DFT results

formula & space group & system & theory & result \\
\hline
fergusonite LaNbO4 & C2/c & (110) surface, 14.6 Å film & DFT-PBEsol & E$_{vac}$ − E$_{CBM}$ 1.40 eV \\
cubic Mg$_6$Bi$_2$N & Fm-3m, cubic & (111) surface, film thickness 20.8 Å & DFT-r2SCAN & γ$_{surf}$ 0.50 J/m² \\